Computed values

the third transition state in the aqueous cleavage of the Ge-O bond of Ge(OH)3-OGe(OH)3 (a cluster model of GeO2) by H3PO4, 4 further explicit waters, etchant at 1 mol/L, associative path; at this point: Ge-O breaks
functional: ωB97M-V/SMD//B3LYP-D4
Ge–O(leaving group) Wiberg bond index: 0.12
IAO net charge q(Ge) of the central atom: 1.79 e
net atomic charge of the leaving O from IAO population analysis: -0.85 e